Calculated properties

Formula & Space group & Theory & Remark & Result \\
\hline
Au$_2$In$_2$Sn & P3m1, No. 156 & LDA & - & calculated electronic band gap 0.00 eV \\
Cd$_3$Zn$_4$S$_3$Te$_4$ & R3m, No. 160 & PET-OMat-S (machine-learned potential) & without LO-TO splitting & highest Γ-point phonon frequency 301 cm^-1 \\